First-principles data

When an In atom (bonded to 6 O; 3.62 Å from the defect) (the higher in shift of 2 such) at an O vacancy (charge 0; the missing O was bonded to 2 In and 1 Ga; nearest metals In at 1.7 Å, In at 1.9 Å, Ga at 2.6 Å, Ga at 3.1 Å and Ga at 3.4 Å) in amorphous indium gallium zinc oxide with an atomic ratio of In:Ga:Zn = 3:2:1 is calculated with r2SCAN (remark: not checked against measurements; a learned potential made the glass; with the core hole its sign may differ), the initial-state ΔBE(In 1s) vs. the In mean in the defect-free film is -0.27 eV and the initial-state chemical shift of the In 1s XPS binding energy from the same atom's defect-free value is -0.15 eV. When an In atom (neighbours O at 2.07, 2.09, 2.16, 2.23, 2.37 and 2.55 Å; nearest metal Ga at 3.20 Å; 3.06 Å from the defect) at interstitial H (charge +1; as a hydroxyl; nearest metals In at 2.5 Å, In at 2.5 Å, In at 2.8 Å, In at 3.0 Å and In at 3.1 Å) in amorphous In-Ga oxide (In:Ga = 2:1) is calculated with r2SCAN (remark: not checked against measurements; a learned potential made the glass; without the cell's charged background, about 0.2 eV higher per unit of positive charge; with the core hole its sign may differ), the initial-state ΔBE(In 1s) vs. the In mean in the defect-free film is 0.39 eV and the initial-state chemical shift of the In 1s XPS binding energy from the same atom's defect-free value is 0.42 eV.